Within DFT-r2SCAN, MnAl$_6$ (Cmcm) is found to have a rms displacement along one axis at 0 K (Mn) of 0.038 Å and a rms displacement along one axis at 0 K (Al) of 0.055 Å. Within HSE06 + spin-orbit coupling, CB electrons in Bi$_3$SbTe$_6$ (R$\bar{3}$m) is found to have a Seebeck coefficient at 600 K (doping 1e+18 per cm³) of 14 μV/K, a Seebeck coefficient at 600 K (doping 1e+19 per cm³) of -74 μV/K and a Seebeck coefficient at 600 K (doping 1e+20 per cm³) of -88 μV/K. Electrons in paraelectric SbSI (Pnma) was studied in r²SCAN + spin-orbit coupling, where its highest power factor over relaxation time (300 K) equals 12 ×10¹⁰ W/(m K² s), its highest power factor over relaxation time (600 K) equals 22 ×10¹⁰ W/(m K² s) and its highest power factor over relaxation time (900 K) equals 30 ×10¹⁰ W/(m K² s). Ni(C2H8N2)(C2O4) (C2/m) was studied in r²SCAN+rVV10 and HSE06, where its highest polar longitudinal frequency equals 3482 cm-1. Within DFT-r2SCAN, In$_7$RhGeO$_8$ (F$\bar{4}$3m) (at 300 K) is found to have a cubic forces at classical thermal displacements percent of harmonic of 17, a four phonon percent of heat carrying phonons scattering of 11 and a tunnelling percent of conductivity of 7. Within DFT-r2SCAN, Ni2GaSe2S (Cc) (at 300 K) is found to have a lattice thermal conductivity (a) of 5.2 W/(m K), a lattice thermal conductivity (b) of 4.5 W/(m K) and a lattice thermal conductivity (c) of 5.4 W/(m K). Within DFT-r2SCAN, KCuPO$_4$ (Cmce) (at 600 K) is found to have a median free path (heat carriers) of 7.4 nm, a median speed (heat carriers) of 2.4 km/s and a median lifetime (heat carriers) of 2.4 ps. Within DFT-r2SCAN, La$_8$Cu$_3$O$_{16}$ (P1) is found to have a formation energy of -2.9 eV per atom. Within DFT-r2SCAN, Al(IO$_3$)$_3$ (P6$_3$) is found to have a non-polar reference's energy above the crystal of 467 meV/atom. YNb$_3$S$_6$ (P6$_3$/mcm) (at 600 K) was studied in DFT-r2SCAN, where its cubic forces at classical thermal displacements percent of harmonic equals 19, its four phonon percent of heat carrying phonons scattering equals 7 and its tunnelling percent of conductivity equals 3. Experiment gives Pu2O2S (P-3m1) a density of 9.95 g/cm³ (X-ray). Within DFT-r2SCAN, Pu$_2$O$_2$S (P$\bar{3}$m1) is found to have an energy above hull of 0.0 meV/atom, a cohesive energy of 6.15 eV/atom, a density of 10.18 g/cm³ and a formation energy with spin-orbit coupling of -3.088 eV/atom. Within r²SCAN + spin-orbit coupling, electrons in Cd4TeS3 (R3m) (remark: The undoped crystal's own electrons and holes change the coefficient by 10 μV/K or more up to 10¹⁸ per cm³ at 300 K, up to 10¹⁹ at 600 K and up to 10¹⁹ at 900 K, and the second set's often at heavier doping and lower temperature too. Those values hang on the gap, and on giving electrons and holes the same relaxation time. r2SCAN usually makes a gap too narrow. HSE06 gives these bands a gap of 0.37 eV) is found to have a highest power factor over relaxation time (with a coefficient of at least 100 microvolt per K, 300 K) of 1.1 ×10¹⁰ W/(m K² s), a highest power factor over relaxation time (with a coefficient of at least 100 microvolt per K, 600 K) of 3.4 ×10¹⁰ W/(m K² s) and a highest power factor over relaxation time (with a coefficient of at least 100 microvolt per K, 900 K) of 6.4 ×10¹⁰ W/(m K² s). Within HSE06 + spin-orbit coupling, CB electrons in monoclinic Cu$_2$SiS$_3$ (Cc) is found to have a highest power factor over relaxation time (300 K) of 14 ×10¹⁰ W/(m K² s), a highest power factor over relaxation time (600 K) of 35 ×10¹⁰ W/(m K² s) and a highest power factor over relaxation time (900 K) of 49 ×10¹⁰ W/(m K² s). Within DFT-r2SCAN, ZnS (P3m1) (at 600 K) is found to have a lattice thermal conductivity of 12 W/(m K), an isotopically pure lattice thermal conductivity of 13 W/(m K), a lattice thermal conductivity in 100 nm grains of 5.9 W/(m K), a lattice thermal diffusivity of 6.0 mm²/s, an isochoric heat capacity of 2.06 MJ/(m³ K) and a heat capacity weighted anharmonic linewidth percent of frequency of 4.0. Within DFT-r2SCAN, Ba$_2$BiAlO$_6$ (Fm$\bar{3}$m) (at 600 K) is found to have a cubic forces at classical thermal displacements percent of harmonic of 23, a four phonon percent of heat carrying phonons scattering of 14 and a tunnelling percent of conductivity of 21. Within DFT-r2SCAN, Ba$_3$SrMg$_2$Te$_2$O$_{12}$ (R3m) (remark: signs depend on the cell's orientation) is found to have an electrons' part of the Pockels coefficient (r22) of -0.05 pm/V, an electrons' part of the Pockels coefficient (r33) of 0.08 pm/V, an electrons' part of the Pockels coefficient (r51) of -0.03 pm/V and an electrons' part of the Pockels coefficient (r13) of -0.03 pm/V.